Relaxed structures from a DFT study of interstitial Ar in GaAl7N8 (Cm)

They can include metastable forms and reference structures, such as a clean host or a free molecule. Learned potentials proposed many of the starting structures, and made any amorphous part.

A periodic cell (Al28ArGa4N32, charge +4, net moment 2 μB), relaxed in HSE06 with forces of up to 0.26 eV/Å left:
65
Lattice="-5.0094 -6.2314 -5.3961 5.0094 -6.2314 5.3961 -5.0098 -6.2314 5.3975" pbc="T T T"
Al -5.06 -7.738 -2.705
N -4.391 -6.17 -1.904
Al -2.542 -6.17 -1.897
N -4.458 -9.268 -1.785
Al -2.548 -9.267 -1.76
Ga -0.256 -6.578 -0.225
Al -0.241 -2.651 -0.242
Al -4.686 -6.201 -0.101
N -6.945 -12.415 0.025
N -2.006 -12.407 0.032
Al -0.091 -9.355 0.04
N -7.021 -9.271 0.041
N -1.97 -9.261 0.018
N -2.1 -6.163 0.007
N -2.003 -3.079 0.026
Al -5.051 -12.418 0.08
Ga -0.067 -12.358 0.052
Ga -5.08 -9.239 0.08
Al -7.55 -10.874 0.909
N -4.461 -10.859 0.925
Al -2.575 -10.816 0.871
N 0.584 -10.817 0.93
N -4.434 -7.679 0.939
N 0.562 -1.527 0.917
Al -2.563 -7.774 0.978
N 0.454 -7.808 0.97
Al -2.59 -4.591 0.968
Ar 0.632 -4.529 0.976
N -1.959 -10.802 2.644
N -6.945 -13.981 2.699
Al -5.067 -14.005 2.665
N -1.946 -13.991 2.668
N -6.944 -10.843 2.697
Al -5.076 -10.825 2.694
Al -0.056 -10.84 2.679
Al -5.067 -7.693 2.673
N -1.979 -7.732 2.749
Al -0.117 -7.722 2.75
N -2.026 -4.605 2.762
Al -0.254 -4.608 3.224
Al -2.579 -12.389 3.317
N -4.445 -12.41 3.549
N 0.573 -9.288 3.527
N -4.471 -9.272 3.574
Al -2.564 -9.302 3.607
Al 2.44 -9.343 3.61
N -4.441 -6.215 3.626
N 0.537 -6.183 3.645
Al 2.458 -6.168 3.635
N -4.461 -15.472 3.663
Al -2.593 -15.455 3.651
Al -2.579 -6.22 3.659
N -1.586 -12.372 4.945
Ga 0.015 -9.176 5.312
N -1.952 -9.285 5.398
N -2.359 -12.421 5.945
Al -2.549 -7.736 6.306
N 0.582 -7.702 6.333
Al 2.441 -7.725 6.303
N 0.397 -10.857 6.362
Al -2.704 -14.183 6.525
Al -1.667 -10.722 6.456
N -1.952 -13.996 8.203
N -1.854 -10.824 8.246
Al 0.053 -10.848 8.296

A periodic cell (Al28ArGa4N32, charge +3, net moment 1 μB), relaxed in HSE06 with forces of up to 0.43 eV/Å left:
65
Lattice="-5.0094 -6.2314 -5.3961 5.0094 -6.2314 5.3961 -5.0098 -6.2314 5.3975" pbc="T T T"
Al -4.949 -7.83 -2.683
Al -2.365 -9.385 -1.862
N -4.287 -9.385 -1.839
N -4.388 -6.317 -1.741
Al -2.499 -6.312 -1.689
Al -2.488 -3.153 -1.731
Al -4.991 -12.44 0.021
Ga -4.212 -9.385 0.033
Al -4.99 -6.329 0.021
Ga 0 -6.251 0.018
Al 0.008 -3.153 0.041
Ga 0 -0.055 0.018
N -6.91 -12.49 0.054
N -1.908 -12.484 0.052
N -1.948 -9.384 0.075
N -1.909 -6.285 0.053
N -1.897 -3.153 0.06
Ar -6.697 -9.385 0.244
Al -0.061 -9.384 0.389
Al -2.491 -4.737 0.887
N 0.642 -4.682 0.934
N 0.642 -1.624 0.934
N -4.319 -10.988 1.001
Al -2.421 -11.026 1.046
N -4.319 -7.781 1.001
Al -2.422 -7.743 1.047
N 0.562 -10.977 1.097
N 0.562 -7.791 1.099
Al -7.693 -11.362 1.236
Al -5.053 -13.916 2.568
N -6.906 -14.015 2.699
N -1.839 -14.023 2.689
N -1.839 -4.745 2.69
Al 0.061 -4.708 2.714
N -6.889 -10.974 2.811
N -1.891 -10.951 2.819
Al -4.974 -10.936 2.769
Al -4.974 -7.834 2.769
N -1.891 -7.818 2.819
Al -0.019 -10.972 2.881
Al -0.019 -7.797 2.882
N -4.419 -15.617 3.031
Al -2.554 -15.615 3.139
N -4.375 -12.527 3.594
N -4.415 -9.385 3.648
N 0.639 -9.385 3.612
N -4.375 -6.242 3.594
Al -2.492 -6.237 3.65
Al -2.492 -12.532 3.65
Al -2.516 -9.385 3.659
N 0.621 -6.221 3.656
Al 2.509 -6.226 3.707
N -3.961 -15.61 4.339
N -1.912 -9.385 5.429
Ga 0.03 -9.385 5.439
N -1.901 -12.511 5.45
N 0.632 -11.031 6.252
Al -2.493 -10.897 6.299
Al -2.493 -7.872 6.299
Al 2.519 -7.8 6.282
N 0.632 -7.738 6.252
Al -2.683 -13.638 6.631
Al -0.044 -11.085 7.965
N -1.897 -10.986 8.095
N -1.879 -14.027 8.207

A periodic cell (Al28ArGa4N32, charge +2), relaxed in HSE06:
65
Lattice="-5.0094 -6.2314 -5.3961 5.0094 -6.2314 5.3961 -5.0098 -6.2314 5.3975" pbc="T T T"
Al -4.985 -7.811 -2.637
N -4.353 -9.355 -1.815
Al -2.459 -9.302 -1.784
N -4.351 -6.25 -1.78
Al -2.436 -6.17 -1.775
N -6.88 -12.415 0.033
N -1.959 -12.439 0.012
N -6.944 -9.294 0.027
Ga -5.007 -9.317 -0.001
N -1.864 -9.286 0.019
N -1.92 -6.158 0.014
N -1.708 -3.069 0.101
Al 0.176 -3.082 0.192
Al -2.493 -10.838 0.832
N -4.383 -7.713 0.847
Al -2.533 -7.719 0.843
Al -7.441 -10.853 0.929
N -4.355 -10.921 0.883
N 0.678 -10.88 0.874
Al -2.443 -4.6 0.935
N 0.629 -7.804 0.968
N 0.628 -4.678 0.993
N 0.624 -1.482 0.997
Al 0.035 -11.187 2.525
Al -4.872 -10.97 2.65
Al -0.288 -7.704 2.57
Al -4.836 -7.615 2.626
Al -4.972 -13.982 2.745
N -1.87 -13.961 2.743
N -6.774 -10.877 2.711
N -1.955 -10.822 2.701
N -2.126 -7.618 2.679
N -1.881 -4.587 2.736
N -6.863 -13.961 2.751
Al 0.007 -4.673 2.754
N -0.81 -9.829 3.237
N -4.397 -15.529 3.626
Al -2.498 -15.517 3.628
N -4.324 -12.448 3.597
Al -6.49 -9.284 3.639
N -4.51 -9.296 3.626
N 0.556 -6.303 3.577
Al 2.516 -6.223 3.593
N -4.365 -6.131 3.598
Al -2.462 -12.449 3.675
Al -2.538 -9.188 3.675
Al -2.508 -6.084 3.651
Ar 1.286 -9.031 3.808
Al -4.97 -15.551 5.425
Ga -4.991 -12.438 5.416
N -1.877 -12.404 5.439
Al 0.019 -12.4 5.393
Al 0.023 -6.236 5.395
N -2.156 -9.27 5.538
Ga -0.281 -9.36 5.711
N 0.63 -10.88 6.334
N 0.612 -7.779 6.328
Al 2.553 -7.773 6.338
Al -2.454 -13.981 6.354
Al -2.536 -10.915 6.387
Al -2.526 -7.656 6.4
N -1.711 -13.923 8.087
N -1.88 -10.874 8.142
Al 0.017 -10.85 8.15
Ga -0.015 -12.453 10.765

A periodic cell (Al28ArGa4N32, charge +1, net moment 1 μB), relaxed in HSE06:
65
Lattice="-5.0094 -6.2314 -5.3961 5.0094 -6.2314 5.3961 -5.0098 -6.2314 5.3975" pbc="T T T"
Al -4.999 -7.742 -2.642
N -4.374 -9.318 -1.831
Al -2.48 -9.309 -1.788
N -4.415 -6.13 -1.802
Al -2.472 -6.142 -1.802
N -6.901 -12.423 0.03
Ga -0.011 -12.407 0.027
N -6.977 -9.311 0.031
Ga -5.036 -9.316 -0.011
N -1.883 -9.315 0.014
Al 0.025 -9.315 0.04
N -1.948 -6.166 -0.001
Ga -0.008 -6.225 0.029
N -1.631 -3.085 0.117
N -4.388 -10.925 0.832
Al -2.532 -10.888 0.827
N -4.381 -7.708 0.819
Al -2.531 -7.738 0.821
Al -2.441 -4.598 0.922
Al -7.476 -10.862 0.967
N 0.613 -10.827 0.998
N 0.611 -7.805 1.005
N 0.632 -4.706 1.001
N 0.63 -1.462 1.001
Al -4.805 -11.018 2.627
Al -4.769 -7.603 2.621
N -6.899 -13.968 2.744
Al -5.005 -14.016 2.73
N -1.884 -14.004 2.735
N -2.133 -10.957 2.657
Al -0.235 -10.97 2.654
N -6.697 -10.908 2.692
N -2.156 -7.664 2.657
Al -0.272 -7.681 2.652
N -1.884 -4.618 2.734
Al 0.008 -4.662 2.753
N -4.408 -15.543 3.635
Al -2.508 -15.543 3.624
N -4.37 -12.511 3.617
Al -2.515 -12.502 3.645
N -0.473 -9.353 3.571
Al -6.362 -9.306 3.627
N -4.471 -9.315 3.606
Al -2.524 -9.31 3.605
N 0.584 -6.28 3.588
Al 2.546 -6.239 3.583
N -4.364 -6.109 3.624
Ar 1.566 -9.135 3.729
Al -2.513 -6.115 3.65
N -1.893 -12.428 5.419
Al 0.009 -12.387 5.386
Al 0.009 -6.246 5.386
N 3.054 -6.231 5.392
N -2.225 -9.311 5.514
Al -4.755 -9.316 5.6
Ga -0.286 -9.329 5.562
N 0.616 -10.853 6.319
N 0.61 -7.786 6.316
Al 2.567 -7.799 6.323
Al -2.457 -13.987 6.36
Al -2.531 -10.944 6.379
Al -2.53 -7.68 6.381
N -1.637 -13.913 8.065
N -1.887 -10.878 8.137
Al 0.008 -10.843 8.129

A periodic cell (Al28ArGa4N32), relaxed in HSE06:
65
Lattice="-5.0094 -6.2314 -5.3961 5.0094 -6.2314 5.3961 -5.0098 -6.2314 5.3975" pbc="T T T"
Al -4.999 -7.778 -2.698
Al -7.463 -9.432 -1.844
N -4.361 -9.263 -1.79
Al -2.511 -9.275 -1.784
N -4.405 -6.252 -1.785
Al -2.506 -6.252 -1.801
Al -2.511 -3.228 -1.785
N -6.955 -9.412 -0.043
N -1.885 -9.367 -0.006
Ga -5.015 -9.33 0.012
Al -4.975 -6.252 0.024
N -1.966 -6.253 0.002
N -1.886 -3.137 -0.007
N -6.615 -12.484 0.084
N -2.255 -12.483 0.146
Ga -0.274 -12.484 0.07
Al -4.705 -12.484 0.166
N 0.629 -7.861 0.775
N 0.631 -4.644 0.773
Al -7.442 -10.977 0.888
N 0.623 -10.953 0.895
Al -2.449 -7.81 0.945
Al -2.447 -4.694 0.943
N 0.623 -1.551 0.895
Al -2.525 -10.85 0.963
N -4.375 -10.849 0.976
N -4.394 -7.757 0.993
Al 0.287 -7.959 2.596
N -1.608 -7.879 2.639
N -1.602 -4.619 2.635
Al 0.294 -4.545 2.596
Al -4.993 -14.071 2.725
N -1.884 -14.059 2.722
N -6.885 -14.008 2.705
N -6.885 -10.959 2.705
Al 0.009 -10.957 2.698
Al -4.993 -10.896 2.724
N -1.885 -10.907 2.723
Al -5.29 -7.843 2.667
N -4.369 -12.483 3.528
N -4.415 -15.688 3.559
Al -2.475 -12.484 3.577
N 0.648 -9.471 3.604
N -4.414 -9.28 3.56
Al -2.456 -9.302 3.553
Al -1.316 -6.25 3.594
N 0.577 -6.253 3.576
Al 2.583 -6.254 3.574
Ar -3.385 -6.239 3.576
Ga -5.033 -12.484 5.349
Al -4.992 -15.654 5.353
N -1.876 -12.484 5.379
Ga -0.005 -9.405 5.408
Al -4.992 -9.314 5.354
N -1.945 -9.324 5.352
Al -2.528 -14.072 6.177
Al -2.528 -10.895 6.176
Al -2.433 -7.759 6.284
N 0.616 -10.977 6.389
N 0.634 -7.887 6.372
Al 2.485 -7.884 6.359
N -2.186 -14.187 7.987
N -2.19 -10.782 7.989
Al -0.283 -10.893 8.062
N -0.585 -12.484 8.979

A periodic cell (Al28ArGa4N32, charge -1, net moment 1 μB), relaxed in HSE06:
65
Lattice="-5.0094 -6.2314 -5.3961 5.0094 -6.2314 5.3961 -5.0098 -6.2314 5.3975" pbc="T T T"
Al -5.005 -7.748 -2.749
Al -7.473 -9.43 -1.845
N -4.368 -9.256 -1.81
Al -2.516 -9.281 -1.795
N -4.393 -6.252 -1.776
Al -2.499 -6.252 -1.802
Al -2.516 -3.222 -1.795
N -6.929 -9.392 -0.059
N -2.59 -12.483 0.046
N -1.882 -9.373 -0.01
Ga -5.003 -9.302 0.005
Al -4.975 -6.252 0.023
N -1.963 -6.252 0.003
N -1.882 -3.131 -0.01
N -6.547 -12.483 0.093
Al -4.597 -12.483 0.149
Ga -0.29 -12.483 0.247
N 0.629 -7.857 0.762
N 0.629 -4.647 0.763
Al -7.373 -10.963 0.889
Al -2.542 -10.869 0.942
N 0.739 -10.878 0.899
Al -2.455 -7.81 0.944
Al -2.456 -4.694 0.944
N 0.739 -1.626 0.899
N -4.402 -10.8 0.991
N -4.393 -7.736 1.014
Al 0.004 -10.987 2.647
Al 0.26 -7.962 2.578
N -1.635 -7.879 2.636
N -1.637 -4.626 2.637
Al 0.258 -4.542 2.578
Al -4.985 -14.083 2.729
N -1.904 -14.067 2.712
N -6.867 -14.011 2.723
N -6.867 -10.955 2.723
Al -4.985 -10.883 2.729
N -1.904 -10.899 2.712
Al -5.29 -7.814 2.705
N -4.362 -12.483 3.522
N 0.541 -6.252 3.479
N -4.413 -15.698 3.566
Al -2.469 -12.483 3.562
N 0.641 -9.479 3.586
N -4.413 -9.269 3.566
Al -2.463 -9.305 3.551
Al -1.32 -6.252 3.599
Al 2.55 -6.251 3.556
Ar -3.4 -6.256 3.693
Ga -5.031 -12.483 5.343
N -1.92 -9.343 5.337
Al -4.976 -15.66 5.355
N -1.876 -12.483 5.368
Ga 0.006 -9.433 5.4
Al -4.976 -9.306 5.354
Al -2.526 -14.073 6.17
Al -2.526 -10.893 6.17
Al 2.467 -7.866 6.339
Al -2.364 -7.772 6.285
N 0.616 -10.999 6.41
N 0.607 -7.935 6.387
N -2.173 -14.18 7.975
N -2.172 -10.785 7.975
Al -0.279 -10.92 8.101
N -0.617 -12.482 9.097

A periodic cell (Al28ArGa4N32, charge -2), relaxed in HSE06:
65
Lattice="-5.0094 -6.2314 -5.3961 5.0094 -6.2314 5.3961 -5.0098 -6.2314 5.3975" pbc="T T T"
Al -4.802 -7.935 -2.81
N -4.537 -6.22 -1.985
N -4.406 -9.452 -1.798
Al -2.555 -9.414 -1.773
Al -2.515 -6.216 -1.825
N -6.92 -12.45 0.001
Al -5.009 -12.449 0.047
N -1.999 -12.448 0.035
Ga -5.011 -9.401 0.028
N -6.927 -9.325 -0.048
N -1.912 -9.308 0.015
N -2.817 -6.197 -0.01
N -1.918 -3.12 0.015
Al -4.667 -6.215 0.183
Ga -0.318 -6.244 0.397
Al -7.568 -10.852 0.792
N 0.595 -10.846 0.772
N 0.591 -1.6 0.772
N 0.811 -7.895 0.947
Al -2.539 -7.751 0.947
Al -2.575 -4.649 0.947
N 0.774 -4.576 0.937
N -4.424 -10.972 1.046
Al -2.492 -10.875 0.965
N -4.435 -7.913 1.034
N -7.212 -14.15 2.591
N -7.212 -10.749 2.593
Al 0.211 -10.733 2.586
Al -0.05 -7.689 2.627
Al -0.043 -4.747 2.638
N -1.691 -14.081 2.656
Al -5.327 -13.997 2.747
Al -5.329 -10.906 2.746
N -1.684 -10.815 2.655
N -1.961 -4.632 2.741
Al -4.998 -7.829 2.768
N -1.97 -7.81 2.759
N -4.446 -15.453 3.599
Al -2.501 -15.506 3.577
Al -1.364 -12.45 3.6
N -4.45 -9.451 3.598
Al -2.507 -9.398 3.579
N 0.6 -9.215 3.602
Al 2.453 -9.249 3.62
N -4.395 -6.216 3.555
Al -2.505 -6.218 3.591
Al 2.478 -6.22 3.622
N 0.587 -6.22 3.651
N -5.679 -12.454 3.768
Ar -3.447 -12.433 3.751
Al -4.996 -15.488 5.386
Al -5.005 -9.418 5.383
N -1.935 -9.354 5.355
Ga -0.017 -9.262 5.421
Ga 4.951 -6.221 5.369
N -1.569 -12.452 5.505
Al -2.562 -7.816 6.188
Al -2.348 -13.996 6.319
Al -2.368 -10.916 6.319
N 0.553 -10.746 6.435
Al 2.511 -7.785 6.362
N 0.58 -7.695 6.442
N -1.866 -13.977 8.164
N -1.879 -10.922 8.162
Al -0.001 -10.839 8.167

A periodic cell (Al28ArGa4N32, charge +4), relaxed in HSE06 with forces of up to 0.26 eV/Å left:
65
Lattice="-5.0094 -6.2314 -5.3961 5.0094 -6.2314 5.3961 -5.0098 -6.2314 5.3975" pbc="T T T"
Al -5.084 -7.75 -2.694
Al -2.587 -6.173 -1.885
N -4.46 -9.273 -1.79
Al -2.549 -9.273 -1.777
N -4.471 -6.177 -1.848
Ga -0.3 -6.585 -0.243
Al -0.229 -2.669 -0.227
N -6.954 -12.421 0.026
N -2.012 -12.405 0.022
N -7.026 -9.312 0.028
N -1.97 -9.252 0.006
Al -0.089 -9.349 0.048
Al -4.656 -6.162 -0.03
N -2.138 -6.163 0.014
N -1.991 -3.083 0.032
Al -5.059 -12.412 0.077
Ga -0.076 -12.361 0.055
Ga -5.089 -9.248 0.07
Al -7.563 -10.891 0.913
N -4.473 -10.856 0.923
Al -2.586 -10.81 0.853
N 0.57 -10.821 0.946
N -4.452 -7.687 0.944
Ar 0.764 -4.615 0.944
N 0.552 -1.529 0.933
Al -2.577 -7.785 0.982
N 0.482 -7.774 0.953
Al -2.58 -4.576 0.981
N -1.99 -10.794 2.611
N -6.969 -13.967 2.708
Al -5.087 -14.007 2.661
N -1.962 -13.996 2.675
N -6.971 -10.857 2.705
Al -5.095 -10.824 2.692
Al -0.097 -10.838 2.691
Al -5.09 -7.698 2.684
N -1.975 -7.734 2.742
Al -0.108 -7.716 2.739
N -2.016 -4.612 2.762
Al -0.246 -4.613 3.206
Al -2.621 -12.391 3.287
N -4.482 -12.413 3.54
N 0.562 -9.289 3.525
Al -2.602 -15.466 3.648
Al 2.43 -9.351 3.619
N -4.474 -9.277 3.58
Al -2.561 -9.304 3.613
N -4.445 -6.216 3.628
N 0.536 -6.184 3.645
Al 2.461 -6.168 3.619
N -4.47 -15.469 3.67
Al -2.579 -6.226 3.658
N -1.747 -12.042 4.897
Ga 0.011 -9.144 5.306
N -1.944 -9.261 5.412
N -1.897 -12.6 6.008
Al -2.557 -7.737 6.311
N 0.585 -7.687 6.338
Al 2.443 -7.724 6.3
Al -1.567 -10.759 6.405
N 0.441 -10.819 6.384
Al -2.681 -14.213 6.506
N -1.972 -14.02 8.217
N -1.864 -10.817 8.21
Al 0.042 -10.845 8.311

A periodic cell (Al28ArGa4N32, charge +4, net moment 2 μB), relaxed in DD-RSH-CAM with forces of up to 0.38 eV/Å left:
65
Lattice="-5.0094 -6.2314 -5.3961 5.0094 -6.2314 5.3961 -5.0098 -6.2314 5.3975" pbc="T T T"
Al -5.06 -7.74 -2.706
N -4.391 -6.171 -1.903
Al -2.546 -6.17 -1.898
N -4.46 -9.27 -1.785
Al -2.547 -9.267 -1.758
Ga -0.258 -6.58 -0.227
Al -0.242 -2.653 -0.241
Al -4.688 -6.201 -0.101
N -6.948 -12.414 0.027
N -2.008 -12.407 0.032
Al -0.089 -9.355 0.044
N -7.025 -9.27 0.041
N -1.97 -9.26 0.019
N -2.103 -6.164 0.007
N -2.004 -3.078 0.024
Al -5.052 -12.417 0.082
Ga -0.065 -12.358 0.051
Ga -5.08 -9.239 0.082
Al -7.552 -10.871 0.91
N -4.461 -10.86 0.927
Al -2.574 -10.816 0.874
N 0.583 -10.817 0.932
N -4.432 -7.677 0.941
N 0.561 -1.53 0.916
Al -2.565 -7.772 0.979
N 0.458 -7.809 0.97
Al -2.588 -4.592 0.967
Ar 0.633 -4.537 0.972
N -1.96 -10.803 2.645
N -6.944 -13.981 2.701
Al -5.065 -14.004 2.662
N -1.947 -13.991 2.666
N -6.945 -10.843 2.698
Al -5.077 -10.826 2.693
Al -0.054 -10.839 2.679
Al -5.067 -7.691 2.673
N -1.978 -7.733 2.75
Al -0.116 -7.724 2.748
N -2.023 -4.604 2.762
Al -0.253 -4.609 3.223
Al -2.579 -12.389 3.316
N -4.445 -12.411 3.546
N 0.574 -9.287 3.525
N -4.472 -9.271 3.576
Al -2.564 -9.302 3.609
Al 2.44 -9.34 3.607
N -4.439 -6.213 3.623
N 0.533 -6.182 3.647
Al 2.456 -6.167 3.638
N -4.463 -15.473 3.662
Al -2.596 -15.454 3.651
Al -2.579 -6.22 3.658
N -1.583 -12.383 4.939
Ga 0.017 -9.179 5.312
N -1.95 -9.285 5.401
N -2.339 -12.419 5.941
Al -2.55 -7.737 6.307
N 0.582 -7.7 6.332
Al 2.439 -7.723 6.303
N 0.392 -10.858 6.362
Al -2.703 -14.176 6.522
Al -1.67 -10.717 6.463
N -1.954 -13.994 8.202
N -1.854 -10.822 8.249
Al 0.051 -10.849 8.296

A periodic cell (Al28ArGa4N32, charge +3, net moment 1 μB), relaxed in DD-RSH-CAM with forces of up to 0.47 eV/Å left:
65
Lattice="-5.0094 -6.2314 -5.3961 5.0094 -6.2314 5.3961 -5.0098 -6.2314 5.3975" pbc="T T T"
Al -4.951 -7.831 -2.681
Al -2.366 -9.385 -1.864
N -4.285 -9.385 -1.839
N -4.389 -6.317 -1.741
Al -2.499 -6.315 -1.689
Al -2.489 -3.153 -1.733
Al -4.989 -12.443 0.023
Ga -4.208 -9.385 0.035
Al -4.989 -6.327 0.022
Ga 0 -6.249 0.019
Al 0.008 -3.153 0.041
Ga 0 -0.057 0.018
N -6.912 -12.492 0.056
N -1.91 -12.483 0.052
N -1.949 -9.384 0.079
N -1.91 -6.285 0.053
N -1.899 -3.153 0.057
Ar -6.694 -9.385 0.244
Al -0.057 -9.384 0.391
Al -2.492 -4.739 0.884
N 0.641 -4.68 0.937
N 0.641 -1.626 0.937
N -4.317 -10.99 1.002
Al -2.423 -11.029 1.047
N -4.317 -7.779 1.002
Al -2.423 -7.74 1.048
N 0.567 -10.976 1.097
N 0.567 -7.792 1.099
Al -7.691 -11.365 1.237
Al -5.05 -13.921 2.569
N -6.903 -14.017 2.699
N -1.843 -14.026 2.688
N -1.843 -4.742 2.689
Al 0.059 -4.707 2.716
N -6.89 -10.977 2.812
N -1.889 -10.952 2.817
Al -4.974 -10.937 2.767
Al -4.974 -7.832 2.767
N -1.889 -7.817 2.818
Al -0.018 -10.973 2.878
Al -0.018 -7.796 2.879
N -4.417 -15.617 3.034
Al -2.562 -15.615 3.132
N -4.374 -12.528 3.591
N -4.415 -9.385 3.646
N 0.638 -9.384 3.609
N -4.374 -6.242 3.591
Al -2.492 -6.237 3.65
Al -2.492 -12.532 3.65
Al -2.515 -9.385 3.658
N 0.62 -6.221 3.656
Al 2.509 -6.223 3.707
N -3.962 -15.61 4.339
N -1.917 -9.385 5.429
Ga 0.029 -9.385 5.437
N -1.903 -12.509 5.452
N 0.632 -11.032 6.254
Al -2.495 -10.895 6.3
Al -2.495 -7.874 6.3
Al 2.517 -7.799 6.279
N 0.632 -7.737 6.254
Al -2.681 -13.636 6.633
Al -0.041 -11.08 7.965
N -1.894 -10.984 8.095
N -1.881 -14.024 8.207

A periodic cell (Al28ArGa4N32, charge +2), relaxed in DD-RSH-CAM with forces of up to 0.13 eV/Å left:
65
Lattice="-5.0094 -6.2314 -5.3961 5.0094 -6.2314 5.3961 -5.0098 -6.2314 5.3975" pbc="T T T"
Al -4.984 -7.811 -2.638
N -4.353 -9.352 -1.815
Al -2.46 -9.303 -1.783
N -4.354 -6.25 -1.782
Al -2.437 -6.172 -1.775
N -6.884 -12.415 0.033
N -1.956 -12.44 0.011
N -6.944 -9.295 0.028
Ga -5.003 -9.316 0
N -1.868 -9.287 0.021
N -1.921 -6.158 0.014
N -1.711 -3.07 0.098
Al 0.169 -3.08 0.191
Al -2.495 -10.842 0.833
Al -2.534 -7.717 0.847
Al -7.442 -10.853 0.929
N -4.355 -10.922 0.885
N 0.677 -10.88 0.878
N -4.381 -7.708 0.852
Al -2.444 -4.602 0.935
N 0.628 -7.804 0.967
N 0.629 -4.671 0.993
N 0.625 -1.487 0.997
Al 0.029 -11.188 2.525
Al -4.872 -10.972 2.649
Al -0.283 -7.685 2.564
Al -4.843 -7.615 2.627
Al -4.972 -13.981 2.746
N -1.869 -13.965 2.742
N -6.771 -10.878 2.712
N -1.959 -10.832 2.697
N -2.114 -7.617 2.68
N -1.88 -4.588 2.735
N -6.863 -13.962 2.751
Al 0.009 -4.666 2.753
N -0.819 -9.842 3.232
N -4.398 -15.529 3.627
Al -2.499 -15.519 3.629
N -4.324 -12.449 3.595
Al -6.49 -9.286 3.637
N -4.511 -9.296 3.626
N 0.556 -6.294 3.579
Al 2.518 -6.221 3.594
N -4.363 -6.133 3.594
Al -2.509 -6.087 3.649
Al -2.464 -12.453 3.674
Al -2.525 -9.192 3.673
Ar 1.275 -9.026 3.807
Al -4.973 -15.552 5.428
Ga -4.989 -12.434 5.414
N -1.88 -12.404 5.439
Al 0.019 -12.4 5.393
Al 0.02 -6.234 5.397
N -2.147 -9.269 5.538
Ga -0.274 -9.358 5.719
N 0.629 -10.883 6.336
N 0.612 -7.774 6.332
Al 2.554 -7.771 6.338
Al -2.453 -13.983 6.352
Al -2.536 -10.911 6.386
Al -2.527 -7.661 6.4
N -1.713 -13.926 8.088
N -1.878 -10.874 8.141
Al 0.018 -10.852 8.151
Ga -0.008 -12.453 10.765

A periodic cell (Al28ArGa4N32, charge +1, net moment 1 μB), relaxed in DD-RSH-CAM:
65
Lattice="-5.0094 -6.2314 -5.3961 5.0094 -6.2314 5.3961 -5.0098 -6.2314 5.3975" pbc="T T T"
Al -4.999 -7.744 -2.643
N -4.374 -9.318 -1.832
Al -2.48 -9.31 -1.789
N -4.418 -6.132 -1.802
Al -2.472 -6.144 -1.8
N -6.904 -12.424 0.03
Ga -0.006 -12.409 0.026
N -6.976 -9.311 0.032
Ga -5.032 -9.316 -0.01
N -1.887 -9.315 0.015
Al 0.022 -9.315 0.042
N -1.947 -6.167 0
Ga -0.004 -6.223 0.028
N -1.631 -3.085 0.117
N -4.387 -10.929 0.836
Al -2.533 -10.89 0.832
N -4.38 -7.704 0.824
Al -2.532 -7.736 0.825
Al -2.441 -4.6 0.922
Al -7.477 -10.861 0.967
N 0.61 -10.826 0.998
N 0.61 -7.806 1.004
N 0.634 -4.701 1.002
N 0.632 -1.468 1.002
Al -4.812 -11.02 2.627
Al -4.778 -7.601 2.62
N -6.899 -13.969 2.743
Al -5.004 -14.015 2.731
N -1.884 -14.004 2.736
N -2.129 -10.954 2.659
Al -0.235 -10.971 2.653
N -6.698 -10.909 2.693
N -2.149 -7.668 2.659
Al -0.269 -7.679 2.651
N -1.884 -4.618 2.734
Al 0.009 -4.66 2.752
N -4.409 -15.543 3.636
Al -2.508 -15.543 3.625
N -4.369 -12.51 3.612
Al -2.516 -12.5 3.642
N -0.462 -9.352 3.566
Al -6.365 -9.306 3.628
N -4.478 -9.315 3.606
Al -2.529 -9.311 3.604
N 0.582 -6.277 3.589
Al 2.547 -6.238 3.585
N -4.362 -6.11 3.619
Al -2.514 -6.118 3.647
Ar 1.571 -9.135 3.73
N -1.895 -12.428 5.418
Al 0.008 -12.387 5.387
Al 0.007 -6.245 5.387
N 3.055 -6.231 5.393
N -2.218 -9.312 5.509
Al -4.762 -9.317 5.602
Ga -0.28 -9.328 5.56
N 0.615 -10.856 6.32
N 0.609 -7.783 6.317
Al 2.568 -7.798 6.323
Al -2.457 -13.988 6.36
Al -2.531 -10.94 6.377
Al -2.531 -7.684 6.379
N -1.639 -13.913 8.066
N -1.886 -10.877 8.135
Al 0.009 -10.844 8.13

A periodic cell (Al28ArGa4N32), relaxed in DD-RSH-CAM:
65
Lattice="-5.0094 -6.2314 -5.3961 5.0094 -6.2314 5.3961 -5.0098 -6.2314 5.3975" pbc="T T T"
Al -4.999 -7.779 -2.698
Al -7.462 -9.43 -1.842
N -4.359 -9.264 -1.796
Al -2.512 -9.276 -1.788
N -4.405 -6.252 -1.785
Al -2.505 -6.252 -1.8
Al -2.512 -3.227 -1.788
N -6.954 -9.411 -0.043
N -1.889 -9.367 -0.007
Ga -5.01 -9.332 0.011
Al -4.978 -6.251 0.025
N -1.964 -6.253 0.003
N -1.889 -3.136 -0.007
N -6.617 -12.484 0.084
N -2.251 -12.483 0.144
Ga -0.271 -12.484 0.065
Al -4.71 -12.484 0.167
N 0.631 -7.865 0.78
N 0.632 -4.641 0.778
Al -7.442 -10.975 0.889
N 0.621 -10.951 0.895
Al -2.449 -7.809 0.944
Al -2.447 -4.695 0.943
N 0.621 -1.554 0.895
N -4.373 -10.855 0.978
Al -2.526 -10.854 0.963
N -4.395 -7.756 0.992
Al 0.281 -7.96 2.597
N -1.61 -7.879 2.64
N -1.605 -4.62 2.637
Al 0.286 -4.544 2.596
Al -4.994 -14.069 2.724
N -1.884 -14.058 2.721
N -6.886 -14.008 2.705
N -6.886 -10.959 2.706
Al 0.01 -10.957 2.698
Al -4.994 -10.898 2.723
N -1.884 -10.908 2.722
Al -5.288 -7.842 2.667
N -4.368 -12.483 3.527
N -4.417 -15.685 3.56
Al -2.475 -12.484 3.577
N 0.65 -9.47 3.599
N -4.416 -9.282 3.562
Al -2.455 -9.304 3.554
Al -1.318 -6.25 3.595
N 0.572 -6.252 3.575
Al 2.591 -6.254 3.572
Ar -3.383 -6.24 3.578
Al -4.994 -15.652 5.354
Ga -5.028 -12.484 5.351
N -1.88 -12.483 5.38
Ga -0.001 -9.403 5.407
Al -4.994 -9.315 5.355
N -1.944 -9.324 5.352
Al -2.529 -14.075 6.181
Al -2.528 -10.892 6.18
Al -2.433 -7.761 6.285
N 0.614 -10.979 6.388
N 0.636 -7.881 6.374
Al 2.484 -7.88 6.358
N -2.181 -14.187 7.988
N -2.185 -10.781 7.989
Al -0.281 -10.894 8.062
N -0.582 -12.484 8.973
